DFT results

We ran PET-OMat-S+D3(BJ) (machine-learned potential) on a neutral vacant Se site in a sheet of ordered AlSe0.5S0.5 (36-atom cell, from the pure elements) and found that its formation energy is 2.83 eV.

We ran r²SCAN on a neutral vacant Si site (site 1 of 3) in SiC [#156] (24-atom cell, C-rich) and found that its formation energy is 4.41 eV.

We ran LDA on neutral antisite P on the Ga sublattice in zinc-blende GaP (32-atom cell, Ga-rich) and found that its formation energy is 3.63 eV.

We ran PBE on a neutral vacant Sb site in ordered AlAs0.5Sb0.5 [#115] (32-atom cell, from the pure elements) (remark: doubtful: it includes the strain energy of another functional's geometry) and found that its formation energy is 2.42 eV.

We ran LDA on neutral antisite Pt on the Ti sublattice (site 1 of 2) in ordered TiPtSi0.5Ge0.5 [#115] (24-atom cell, from the pure elements) and found that its formation energy is 3.99 eV.

We ran PBEsol on a neutral vacant Si site (site 2 of 3) in ordered PtGe0.25Si0.75 [#26] (32-atom cell, from the pure elements) and found that its formation energy is 1.35 eV.

When a neutral O interstitial defect in Ta3Sb [#223] (32-atom cell, Sb-rich) is calculated with SevenNet-l3i5 (machine-learned potential), the formation energy is -1.78 eV.

When a neutral H interstitial defect in ordered ZnS0.4Te0.6 [#8] (30-atom cell, from the pure elements) is calculated with PBE (remark: doubtful: it includes the strain energy of another functional's geometry), the formation energy is 1.62 eV.

When neutral antisite Bi on the Mn sublattice in KMnBi [#129] (24-atom cell, from the pure elements) is calculated with optB88-vdW (remark: doubtful: it includes the strain energy of another functional's geometry), the formation energy is 0.53 eV.

When a neutral Si vacancy in Pt4GeSi [C2/m] (24-atom cell, from the pure elements) is calculated with PBE, the formation energy is 3.05 eV.

We ran rev-vdW-DF2 on a neutral vacant W site in ordered W0.5Mo0.5STe [#187] (24-atom cell, from the pure elements) and found that its formation energy is 5.33 eV.

We ran PET-MAD-S 1.6 (machine-learned potential) on a neutral Mo interstitial in MoP [P3m1] (36-atom cell, P-rich) and found that its formation energy is 8.91 eV.

When a neutral vacant Ti site in TiGeO4 [#65] (24-atom cell, from the pure elements) is calculated with PBEsol, the formation energy is 14.94 eV.

When a neutral Cr vacancy in Cr3Ge [Pm-3n] (32-atom cell, Cr-rich) is calculated with MACE-MPA-0 (machine-learned potential), the formation energy is 1.44 eV.

We ran PBEsol+D3(BJ) on a neutral Ga-on-Al antisite in Ga2AlAs3 [P3m1] (24-atom cell, from the pure elements) (remark: doubtful: it includes the strain energy of another functional's geometry) and found that its formation energy is 0.20 eV.

We ran PBEsol on a neutral vacant Au site in AuSb2 [#205] (24-atom cell, Au-rich) (remark: doubtful: it includes the strain energy of another functional's geometry) and found that its formation energy is 1.45 eV.

We ran LAK on a neutral O interstitial defect in beta-Si3N4 (28-atom cell, Si-rich) (remark: doubtful: it includes the strain energy of another functional's geometry) and found that its formation energy is 1.70 eV.

We ran PBE on a neutral Ta-on-Nb antisite in B2TaNbO8 [I-4m2] (48-atom cell, from the pure elements) and found that its formation energy is -0.64 eV.

We ran PBE+D3(BJ) on a neutral Se vacancy (next to 3 Ti) in TiPtSe4 [P-3m1] (24-atom cell, from the pure elements) and found that its formation energy is 2.94 eV.

When a neutral Cu interstitial defect in SnCSi6 [#111] (32-atom cell, from the pure elements) is calculated with PBE, the formation energy is 0.16 eV.

We ran PBEsol on a neutral Ga-on-As antisite (site 3 of 4) in GaB5As6 [Pmm2] (24-atom cell, from the pure elements) (remark: doubtful) and found that its formation energy is 1.89 eV.

We ran PBEsol on a neutral vacant In site (next to 4 As) in ordered In0.75Ga0.25P0.25As0.75 [#25] (32-atom cell, from the pure elements) and found that its formation energy is 3.18 eV.

When a neutral vacant S site (next to 3 W) in WVS4 [#187] (24-atom cell, from the pure elements) is calculated with PBE+D3(BJ), the formation energy is 3.44 eV.

When a neutral vacant Ti site (site 1 of 3) in Ti3Mo3Al2C4 [#156] (48-atom cell, from the pure elements) is calculated with SevenNet-l3i5 (machine-learned potential), the formation energy is 4.25 eV.

When a neutral vacant O site in lithium niobite (LiNbO2) (32-atom cell, from the pure elements) is calculated with r²SCAN, the formation energy is 6.04 eV.

We ran PBE+D3 on a neutral vacant As site (site 1 of 2) in ordered GaP0.4As0.6 [#119] (30-atom cell, from the pure elements) (remark: doubtful: it includes the strain energy of another functional's geometry) and found that its formation energy is 3.29 eV.

When a neutral vacancy in Cr [#229] (32-atom cell, from the pure elements) is calculated with TPSS (remark: doubtful: it includes the strain energy of another functional's geometry), the formation energy is 3.26 eV. In experiments on Cr (bcc, Im-3m), the vacancy formation energy is 2.1 eV.

When neutral antisite Zr on the Se sublattice (site 4 of 5) in a sheet of Hf2ZrSe5Te (27-atom cell, from the pure elements) is calculated with LDA (remark: doubtful: it includes the strain energy of another functional's geometry), the formation energy is 4.68 eV.

We ran PET-MAD-S 1.6 (machine-learned potential) on a neutral vacant Hf site in rock-salt HfC (32-atom cell, C-rich) and found that its formation energy is 6.89 eV.

When neutral antisite Sb on the Te sublattice (next to 3 Ga) in Ge2SbGaTe5 [#156] (36-atom cell, from the pure elements) is calculated with LDA (remark: doubtful: it includes the strain energy of another functional's geometry), the formation energy is 0.34 eV.

We ran PET-MAD-S 1.6 (machine-learned potential) on a neutral vacant As site in ThCr2Si2-type BaRh2As2 (25-atom cell, from the pure elements) and found that its formation energy is 2.53 eV.

We ran PBEsol on a neutral vacant As site in Mg2AsI [#156] (36-atom cell, from the pure elements) and found that its formation energy is 3.10 eV.